Nb1 O4 V1 (No. 113), (110)-plane biaxial strain: -1.6%
functional: GGA-PBEsol
net spin moment: 0.33 Bohr magnetons per atom

Fe4 Mn1 O8 Ti1 (No. 44)
functional: PBE+U
net spin moment: 0.21 Bohr magnetons per atom

TiV2NbO8 (Pmmm), -1.6% uniaxial strain along [100]
functional: GGA-PBE
net spin moment: 0.23 Bohr magnetons per atom

Co1 O1 S1 Sr1 (No. 47), P = 6 GPa
functional: GGA-PBE
net spin moment: 0.53 Bohr magnetons per atom

C1 Cr1 In1 N1 (No. 123), in the unit cell of InTiCN
functional: PW91
net spin moment: 0.61 Bohr magnetons per atom

Zr2FeBiTe2 (P-4m2), +3% biaxial strain in the (001) plane
functional: r²SCAN
net spin moment: 0.30 Bohr magnetons per atom

Cd1 Ni1 O4 (No. 38), P = 5 GPa
functional: PBE+D3(BJ)
net spin moment: 0.04 Bohr magnetons per atom

MgCo2 (P63/mmc), spins alternating (11-20) planes
functional: GGA-PBE
net spin moment: 0.00 Bohr magnetons per atom

awaruite (FeNi3), (001)-plane biaxial strain: +2%
functional: GGA-PBEsol
net spin moment: 1.17 Bohr magnetons per atom
measured: unstrained Fe0.25Ni0.75 (Pm-3m): saturation moment per atom = 1.22 μB (single crystal, 300 K, atomically ordered, volume magnetization)

Co4 Mo1 Ti1 (No. 187), strained +2.4% in shear between [0001] and [1-100]
functional: GGA-PBE
net spin moment: 0.43 Bohr magnetons per atom

Fe1 Ni1 Pt1 (No. 156)
functional: r²SCAN
net spin moment: 1.34 Bohr magnetons per atom

Fe1 O6 Ru1 Sc2 (No. 146)
functional: revTPSS
net spin moment: 0.40 Bohr magnetons per atom

terbium dihydride (TbH2) (No. 225), (111)-plane biaxial strain: -0.75%
functional: GGA-PBEsol
remark: not the ground state
net spin moment: 1.98 Bohr magnetons per atom

Fe1 Mn6 Pt1 (No. 63)
functional: GGA-PBEsol
remark: doubtful
net spin moment: 0.21 Bohr magnetons per atom

Ba1 Fe2 O6 Pb1 (No. 123), (001) plane strained biaxially by -2.4%, remaining dimensions unchanged
functional: GGA-PBE
net spin moment: 0.67 Bohr magnetons per atom

Br3 Cr1 In1 (No. 14)
functional: LDA
net spin moment: 0.80 Bohr magnetons per atom

double perovskite Ba2CaIrO6, uniaxial [001] strain of +0.8%
functional: r²SCAN
remark: not the ground state
net spin moment: 0.00 Bohr magnetons per atom

Co3 Fe2 Pt3 (No. 99)
functional: GGA-PBEsol
net spin moment: 1.45 Bohr magnetons per atom

C3 Cr1 Ta2 (No. 71), (001)-plane biaxial strain: +1%
functional: GGA-PBE
net spin moment: 0.37 Bohr magnetons per atom

Ni5 Sr1 (No. 191), in the unit cell of LaNi5
functional: LDA
net spin moment: 0.00 Bohr magnetons per atom

Fe3 N1 V1 (No. 221)
functional: GGA-PBEsol
remark: doubtful
net spin moment: 0.29 Bohr magnetons per atom

Co1 Cu2 Pt1 (No. 65), in the unit cell of CoNiCu2
functional: LDA (VWN)
net spin moment: 0.43 Bohr magnetons per atom

spinel ZnNi2O4, ↑↓↑↓ spin stacking of (001) planes
functional: GGA-PBEsol
net spin moment: 0.00 Bohr magnetons per atom

niccolite (nickel arsenide), in the unit cell of MnAs
functional: GGA-PBE
net spin moment: 0.00 Bohr magnetons per atom

FeCoPd (Imm2)
functional: LDA (VWN)
net spin moment: 1.56 Bohr magnetons per atom

Co3 Rh1 (No. 187), uniaxial [0001] strain of +3.6%
functional: GGA-PBEsol
net spin moment: 0.00 Bohr magnetons per atom

Hf1 Se4 V1, ultrathin sheet, in-plane strain: +1%, biaxial
functional: GGA-PBEsol
net spin moment: 0.19 Bohr magnetons per atom

Mn2 Ni1 Se4 (No. 227)
functional: LDA
net spin moment: 0.75 Bohr magnetons per atom

Pt1 S2 Se2 V1, ultrathin sheet
functional: PW91
net spin moment: 0.17 Bohr magnetons per atom

Al1 Fe1 La2 O6 (No. 123)
functional: PBE+U
net spin moment: 0.49 Bohr magnetons per atom

spinel cobalt rhodite
functional: PW91
net spin moment: 0.43 Bohr magnetons per atom

Al1 Ga1 Mn2 Pb2 (No. 99), in the unit cell of Mn2GaAlSn2
functional: r²SCAN
net spin moment: 1.09 Bohr magnetons per atom